DFT results

At the rev-vdW-DF2//r2SCAN+rVV10 level, the reaction Al* + 3 HCl(g) + PEt3(g) → Al vacancy holding 3 H + AlCl3(PEt3)(g) at a top Al atom (originally bonded to 3 O) on Al2O3(0001) (α phase, bare surface) (cell area 1.37 nm²) (remark: not checked against measurements) shows an overall reaction energy per atom removed of -2.83 eV. According to rev-vdW-DF2, Zr on S's site in free-standing monolayer 2H-WS2 (remark: a lower bound, as the guest's own compounds aren't counted; not checked against measurements) has a formation energy when neutral (W-rich, with Zr from hcp Zr) of 1.54 eV and a formation energy when neutral (S-rich, with Zr from hcp Zr) of 2.79 eV. At the HISS level, N substituting for O in HfZrO4 [Pc, #7] (O site, 2 Hf + 1 Zr neighbours at a mean 2.11 Å, net moment 0 μB at charge +1 and 1 μB at charge 0) (remark: a lower electronic state was found; one charge is never the lowest (negative U); one vibration describes it poorly; the host also self-traps holes; from an extrapolated curve; such barriers missed their lab check, and real ones can be far lower) shows a Marcus capture barrier (hole capture at charge 0) of 0.12 eV. According to PBEsol on HSE06 geometries, Rh substituting for Hf in monoclinic HfO2 (charge state -2, total spin 1/2, approximate point group C1) has a net spin on all the Hf atoms of 0.03 electrons, a net spin on all the O atoms of 0.22 electrons and a net spin on all the Rh atoms of 0.75 electrons. At the DFT-r2SCAN level, the recoil ejection of Mo from the surface of surface obtained by adding 1.2 N atoms per nm² to bare Mo(110) (outward normal recoil of Mo (10 Mo-Mo, 1 Mo-N surface bonds, depth 1.10 Å below the top atom), cell area 0.84 nm², 0 K) (remark: this method missed its lab check on differences between elements' cohesive energies) shows a frozen-atom removal energy (to take neutral Mo far away with every atom frozen) of 7.16 eV. At the transition-state theory on r2SCAN+rVV10 level, the reaction N2H4 → NHNH2* + H* (dissociative adsorption) on bare Cu(111) surface (surface supercell of 0.88 nm²) (remark: this method missed its lab check on barriers) shows a log10 of the rate constant of crossing the barrier in s⁻¹ (from the adsorbed state, 400 °C) of 5.3. According to PBEsol ΔSCF on r2SCAN+rVV10 geometries, a C atom (in CHO; bonded to H and O, and to N of the surface) of reacted CO (turned into CH2NO (with NH2 from the slab, on Si)) on (101)-oriented α-cristobalite SiO2 with 4.9 × 10¹⁴ surface NH2 groups/cm² (adsorbed at an areal density of 0.61/nm²) (remark: its lab check passed, but had no case like this; one of several forms of this termination; the surface is metastable, as it has a lower form; other products may be lower; less sure, as electrons probably drifted into a level that the hole pulls down) has a core-level C 1s binding energy (from the vacuum level of the adsorbate-free surface, calibrated to one measured line) of 292.24 eV. According to optB88-vdW, Sb2Te3 [R-3m] (tetradymite structure, in tension along [0001], other stresses relaxed) (remark: the same calculation in r2SCAN+rVV10 missed its lab check) has an ideal tensile strength (first peak of the true stress) of 1.28 GPa. At the DFT-PBEsol level, Si diffusion in bulk Ru (remark: the same calculation in r2SCAN missed its lab check) shows an energy of the substitutional Si above the most stable state of Si there of 0.00 eV and an energy of the pair of substitutional Si and a vacancy on Ru sites above the most stable state of Si there of 2.74 eV. According to HSE06 on r2SCAN geometries, a metal with a share of the trapped electrons at interstitial H (charge -1; with two electrons trapped on metals) in amorphous indium gallium oxide with an atomic In:Ga ratio of 1:1 (remark: such values missed their lab check, which had only other elements; a learned potential made the glass; some sites may ionize in a larger cell; some sites aren't minima in HSE06; most sites include a lasting rearrangement of the glass; most sites are probably less stable than at charge +1) has a size of the quadrupole coupling C_Q of ¹¹⁵In (mean over the 11 sites where it's bonded to 5 O) of 285 MHz. At the r2SCAN+rVV10//rev-vdW-DF2 level, atomic Cl coadsorbed with a pre-existing CO adlayer (7.8 nm⁻²) on Si-terminated NiSi2(111) (A = 1.15 nm²) (remark: the same calculation in rev-vdW-DF2 missed its lab check on clean surfaces; the layer rearranges into a lower form than its reference; an adsorbed state may be short-lived; the layer has a lower arrangement that the search missed; the layer is metastable) shows an adsorption energy (negative if bound) of -3.59 eV. At the ωB97X-D3(BJ) level, the reactant complex (RC) for the ligand-exchange reaction Ta(CH3)3Cl2 + Zn(C2H5)2 → Ta(C2H5)(CH3)3Cl + Zn(C2H5)Cl in the gas phase (singlet spin state) shows a Ta-Cl distance (bond that the reaction breaks) of 2.32 Å, a Ta-Cl Mayer bond order (bond that the reaction breaks) of 1.16, a Zn-C distance (bond that the reaction breaks) of 1.96 Å, a Zn-C Mayer bond order (bond that the reaction breaks) of 0.98, a Ta-C distance (bond that the reaction forms) of 4.17 Å and a Ta-C Mayer bond order (bond that the reaction forms) of 0.00. At the DFT-HSE06 level, a Si dangling bond (backed by two O and one Si) with added Br near the interface of SiO2 on Si(001) (model 2) (0.9 Å from interface 1 on the amorphous SiO2 side) (remark: one site in one model; shallow levels aren't counted; a lower structure may be missing; its depth differs with its charge) shows a stable charge across the gap of Si of 0.00 e. At the HSE06-D3(BJ)//r2SCAN+rVV10 level, a neutral Al atom on C's site in clean diamond(001)-2×1 (1.01 nm² cell) (remark: r2SCAN+rVV10 missed its lab check; its electronic state is in doubt) shows a segregation energy from the ninth atomic layer to the top atomic layer (negative if favourable) of -6.36 eV, a segregation energy from the ninth atomic layer to the third atomic layer (between the dimer rows) (negative if favourable) of -2.63 eV and a segregation energy from the ninth atomic layer to the sixth atomic layer (negative if favourable) of -0.15 eV. According to HSE06 ΔSCF on r2SCAN+rVV10 geometries, a C atom (in C5H7O2; bonded to 3 H and C; one of 2 alike) of reacted acetylacetone (enol) (split into C5H7O2 (on Si) and H (on Si)) on bare Si(111), with adatoms and rest atoms (2×2) (coverage 0.65 per nm²) (remark: not checked against measurements; the real surface's full reconstruction is left out; other products may be lower; less sure, as electrons probably drifted into a level that the hole pulls down) has a core-level C 1s binding-energy shift (relative to C bonded to 3 H and C in gaseous Hacac, a mean over 2 such atoms) of -0.78 eV. According to r2SCAN+rVV10, an O atom (in CO; bonded to C, and to W of the surface; one of 2 alike) of the adsorbed product of the step Co(C5H5)(CO)* → Co(C5H5)* + CO* (earlier: CoCp(CO)2 dissociates at its bond to CO) on bare W(110) surface (adsorbed at an areal density of 0.88/nm²) (remark: the product may have lower forms) has a bond length O-C of 1.26 Å, a bond length O-W (to the surface) of 2.22 Å and a height above the adsorbate-free surface's top heavy atom of 2.2 Å. At the harmonic transition-state theory on r2SCAN+rVV10//rev-vdW-DF2 level, the H-elimination step cyclo[C(CHC)CH(O)CHCHCH]* → cyclo[C(CHC)CH(O)CHCCH]* + H* on an Rh(100) slab (remark: the same calculation in rev-vdW-DF2 missed its lab check on barriers) shows a log10 of the forward rate constant in s⁻¹ (200 °C) of 4.7, a log10 of the forward rate constant in s⁻¹ (300 °C) of 6.2, a log10 of the forward rate constant in s⁻¹ (400 °C) of 7.3 and a log10 of the backward rate constant in s⁻¹ (300 °C, per site at unit coverages) of 8.6. According to LAK on r2SCAN geometries, a Ga atom (bonded to 4 O; 3.95 Å from the defect) at an O vacancy (charge 0; the missing O was bonded to 2 In and 2 Ga; nearest metals Ga at 1.5 Å, In at 1.8 Å, In at 2.2 Å, Ga at 2.5 Å and Ga at 3.7 Å) in amorphous indium gallium oxide with an atomic In:Ga ratio of 1:2 (remark: such values missed their lab check; a learned potential made the glass; the sign means little, as η is near 1) has a quadrupole coupling C_Q of ⁷¹Ga of 24.3 MHz. According to ωB97X-D3(BJ), the reactant complex of the gas-phase silylation MoO2(acac)2 + SiHCl3 → MoO2(SiCl3)(acac) + Hacac (singlet; Hacac: acetylacetone (enol), acac: acetylacetonate) has a H-O distance (bond that the reaction forms) of 2.61 Å and a H-O Mayer bond order (bond that the reaction forms) of 0.00. According to DFT-r2SCAN, an In atom (neighbours O at 2.08, 2.11, 2.12, 2.12 and 2.15 Å; nearest metal Zn at 3.05 Å; 4.89 Å from the defect) at an O vacancy holding one H (charge 0; as H on metal; the missing O was bonded to 1 In, 1 Ga and 1 Zn; nearest metals Ga at 1.7 Å, Zn at 2.2 Å, In at 2.6 Å, Zn at 3.1 Å and Zn at 3.5 Å) in a-InGaZnO4 (low density, 5.53 g/cc) (remark: not checked against measurements; a learned potential made the glass; this method's Ga and In couplings were 30 to 70% too small in two measured radicals; the isotropic part lacks core polarization; this form is never the stable one in HSE06) has an isotropic ¹¹⁵In hyperfine coupling of 45.7 MHz, a principal ¹¹⁵In hyperfine value (smallest in size) of 44.3 MHz, a principal ¹¹⁵In hyperfine value (middle in size) of 44.8 MHz and a principal ¹¹⁵In hyperfine value (largest in size) of 48.0 MHz. At the DFT-r2SCAN level, cubic ZnTe [F-43m, #216] ([110] tensile deformation with full transverse and shear relaxation) (remark: on a k-mesh that may miss the band edges) shows a computed band gap (at 12.5% tensile strain) of 1.37 eV, a computed band gap (at 15% tensile strain) of 1.27 eV, a computed band gap (at 17.5% tensile strain) of 1.15 eV, a computed band gap (at 20% tensile strain) of 1.05 eV, a computed band gap (at 22.5% tensile strain) of 0.85 eV and a computed band gap (at 25% tensile strain) of 0.69 eV. According to RPBE on r2SCAN+rVV10 geometries, a wurtzite-type Al0.67Sc0.33N(0001) capacitor with Ti-terminated TiN(111) electrodes at zero bias (8 cation planes thick, ordered alloy with zigzag chains of the rarer cation, rock-salt TiN strained to fit the film, abrupt single-domain model, polarized from bottom to top, with one added N atom in the layer of cation plane 7 from the bottom, one per 55 Å², neutral cell) (remark: not checked against measurements; the electrode is strained by up to 5.6%; the defect may be spread over several sites) has a formation energy of the added N (relative to N2 at 0 K, uncorrected) of 3.02 eV. At the r2SCAN-D4/SMD//B3LYP-D4 with no outer waters level, the aqueous conversion of [Ce(H2P2O7)(H2O)7]⁺ (capped square antiprismatic, doublet, ligand bound by 2 phosphoryl O, protonated at phosphoryl O ×2) to [Ce(H2P2O7)(H2O)7]⁺ (dodecahedral, doublet, ligand bound by 1 phosphoryl O, protonated at phosphoryl O ×2) (ligand, in any protonation state: pyrophosphate) (remark: not checked against measurements; Ce's f orbital was held fixed, which can move it by several kJ/mol) shows a standard Gibbs energy change at 25 °C of 9.7 kJ/mol. According to optB88-vdW on rev-vdW-DF2 geometries, an ordered monolayer of the amine C6H7N (R-NH2 → RNH2*, R = phenyl) on uncoated beta-Ga2O3(010) (Γ = 1.46 molecules nm⁻², 1/cell) (remark: this kind of calculation missed its lab check; such changes were mostly too negative) has a change in work function on coating (the step in the vacuum level, with no band bending) of -1.60 eV. At the DD-r2SCAN level, a C interstitial defect in monoclinic ZrO2 (total magnetization (μB): 1 for q = -3, 0 for q = -4, metastable minimum for q = -4) (remark: one charge is never the lowest (negative U); the same atoms are lower as another defect) shows a transition level above valence band (-3/-4) of 4.74 eV and a transition level below conduction band (-3/-4) of 1.27 eV. According to r2SCAN with HSE06 band edges, Cr substituting for Al in luzonite Ga3AlAs4 [P-43m, #215] (ordered alloy) (remark: such peaks were too low in GaN; this method missed its lab check on levels) has an emission peak if radiative (hole capture at charge -1) of 0.82 eV. At the DFT-PBEsol level, a Pt interstitial defect in cubic diamond (C) (most stable configuration on the diffusion path) (remark: a rival form or path lies close; the same calculation in r2SCAN missed its lab check) shows a lowest principal value of the elastic dipole (positive if it expands the crystal) (charge 0) of 50.9 eV, a middle principal value of the elastic dipole (positive if it expands the crystal) (charge 0) of 58.8 eV and a highest principal value of the elastic dipole (positive if it expands the crystal) (charge 0) of 93.4 eV. According to HSE06 on r2SCAN geometries, a Ga atom (bonded to 5 O; 2.39 Å from the defect) at interstitial H (charge +1; as a hydroxyl; nearest metals Zn at 2.4 Å, Ga at 2.4 Å, Zn at 2.6 Å, In at 2.7 Å and Ga at 2.8 Å) in amorphous oxide with a metal composition of In:Ga:Zn = 1:1:4 (remark: such values missed their lab check; a learned potential made the glass; includes a lasting rearrangement of the glass) has a quadrupole coupling C_Q of ⁷¹Ga of 9.2 MHz. According to ωB97M-V without VV10//ωB97X-D3(BJ), gaseous W(CO)4(NMe3) (name: tetracarbonyl(trimethylamine)tungsten) has a dipole moment of 8.90 D. According to optB88-vdW//rev-vdW-DF2, the surface reaction of adsorbed Si3H8 with adsorbed Cl, giving adsorbed SiH3SiH2SiH2 and HCl, on Si-terminated tetragonal WSi2(112) carrying 8.0 pre-adsorbed Cl per nm² (A = 1.24 nm²) (remark: the same calculation in rev-vdW-DF2 missed its lab check on clean surfaces' barriers; the surface itself rearranges; the layer rearranges into a lower form than its reference; the layer has a lower arrangement that the search missed; the barrier may be too high, as the path starts above the reactants' lowest state; the layer rearranges into a higher form than its reference, and a lower one may exist; may include a further rebuilding of the surface) has an activation barrier from the separately adsorbed reactants of 2.12 eV and a reverse activation barrier from the separately adsorbed products of 1.10 eV. At the optB88-vdW//rev-vdW-DF2 level, an adlayer of acac on Al/Cu-terminated η2-CuAl(001) (axes b < c < a) (1.48 nm² cell, acac: acetylacetonate) (remark: not checked against measurements) shows a mean formation energy per adsorbate (0.7 per nm², against CH4(g), H2O(g) and H2(g)) of 2.62 eV, a mean formation energy per adsorbate (1.4 per nm², against CH4(g), H2O(g) and H2(g)) of 2.60 eV, a mean formation energy per adsorbate (2.0 per nm², against CH4(g), H2O(g) and H2(g)) of 2.61 eV, a mean formation energy per adsorbate (2.7 per nm², against CH4(g), H2O(g) and H2(g)) of 2.61 eV, a mean formation energy per adsorbate (3.4 per nm², against CH4(g), H2O(g) and H2(g)) of 2.79 eV and a mean formation energy per adsorbate (4.1 per nm², against CH4(g), H2O(g) and H2(g)) of 3.19 eV. At the rev-vdW-DF2 level, atomic Ta coadsorbed with a pre-existing SiCl adlayer (2.6 nm⁻²) on Si-terminated TaSi2(10-12) (A = 1.53 nm²) (remark: this method missed its lab check on clean surfaces) shows a formation energy (against Ta(s)) of 0.57 eV and a change in adsorption energy from the clean surface (positive if weaker) of -0.35 eV.